DFT results

r²SCAN run on orthorhombic Fe₃Pt₅ (space group Ibam) finished: shear modulus = 75 GPa, Young's modulus = 203 GPa
r²SCAN run on rhombohedral Ti₅CO₂N₂ (space group R3̄m) finished: shear modulus = 144 GPa, Young's modulus = 364 GPa
r²SCAN run on tI32-BaGe₃ finished: shear modulus = 36 GPa, Young's modulus = 86 GPa
r2SCAN+rVV10 run on RbSm2Ag3Se5 (space group Cmcm) finished: shear modulus = 22 GPa, Young's modulus = 56 GPa
r2SCAN+U run on rhombohedral Ca₃MgMnO₆ (space group R3̄c) finished: shear modulus = 83 GPa, Young's modulus = 207 GPa
r2SCAN+U run on monoclinic MnBO₃ (space group C2/c) finished: shear modulus = 76 GPa, Young's modulus = 196 GPa
GGA-PBEsol run on rock-salt ScSb (space group Fm-3m) finished: shear modulus = 38 GPa, Young's modulus = 97 GPa
r²SCAN run on tetragonal Sr₂CuO₂Se (space group P4/mmm) finished: shear modulus = 45 GPa, Young's modulus = 113 GPa
r²SCAN run on orthorhombic Fe₁₃Zn₃ (space group Amm2) finished: shear modulus = 53 GPa, Young's modulus = 143 GPa
r2SCAN+U run on A-site-ordered perovskite LaMn₃Cr₄O₁₂ finished: shear modulus = 114 GPa, Young's modulus = 290 GPa
r²SCAN run on monoclinic CsNiO₂ (space group C2/m) finished: shear modulus = 13 GPa, Young's modulus = 36 GPa
r²SCAN run on La2Mn2O3Se2 (space group I4/mmm) finished: shear modulus = 45 GPa, Young's modulus = 114 GPa
r2SCAN+rVV10 run on tetragonal Ga₄GeSb₂Te (space group I4̄2m) finished: shear modulus = 34 GPa, Young's modulus = 85 GPa
r²SCAN run on BaAg2O2 (space group P-3m1) finished: shear modulus = 27 GPa, Young's modulus = 73 GPa
r²SCAN run on monoclinic Ti₆C₅ (space group C2/m) finished: shear modulus = 173 GPa, Young's modulus = 409 GPa
r²SCAN run on Y₂MgSe₄ spinel finished: shear modulus = 21 GPa, Young's modulus = 57 GPa
r²SCAN run on double perovskite LiLa₂OsO₆ finished: shear modulus = 57 GPa, Young's modulus = 146 GPa
r²SCAN run on orthorhombic K₂Cu₂Te₅ (space group Cmcm) finished: shear modulus = 15.1 GPa, Young's modulus = 38 GPa
r2SCAN+rVV10 run on Cs2TlAgF6 (space group Fm-3m) finished: shear modulus = 17 GPa, Young's modulus = 46 GPa
r²SCAN run on TmTiGe (space group P4/nmm) finished: shear modulus = 63 GPa, Young's modulus = 155 GPa
r²SCAN run on tetragonal YNiC (space group P4₂/mmc) finished: shear modulus = 64 GPa, Young's modulus = 167 GPa
r²SCAN run on GaCr3S6 (space group P3m1) finished: shear modulus = 41 GPa, Young's modulus = 105 GPa
r²SCAN run on hexagonal CrRu (space group P6₃/mmc) finished: shear modulus = 135 GPa, Young's modulus = 351 GPa
r²SCAN run on Ba2Ti6O13 (space group C2/m) finished: shear modulus = 71 GPa, Young's modulus = 182 GPa
r2SCAN+rVV10 run on tetragonal Zn₈Te₇S (space group P4̄2m) finished: shear modulus = 26 GPa, Young's modulus = 67 GPa
r²SCAN run on NdFe2Al (space group Pmma) finished: shear modulus = 47 GPa, Young's modulus = 117 GPa
r²SCAN run on cubic Li₆O(AsO₄)Br (space group F4̄3m) finished: shear modulus = 34 GPa, Young's modulus = 86 GPa
r2SCAN+rVV10 run on monoclinic ZrSnF₆ (space group P2/c) finished: shear modulus = 27 GPa, Young's modulus = 69 GPa
r²SCAN run on hexagonal CoSn₈ (space group P6̄2m) finished: shear modulus = 11 GPa, Young's modulus = 30 GPa
r²SCAN run on rhombohedral Y₅Ti₃N₈ (space group R3̄m) finished: shear modulus = 145 GPa, Young's modulus = 352 GPa
r²SCAN run on triclinic Ag₄TeSe₂ (space group P1) finished: shear modulus = 10 GPa, Young's modulus = 28 GPa
r²SCAN run on CsBaPO4 (space group P21/m) finished: shear modulus = 10 GPa, Young's modulus = 27 GPa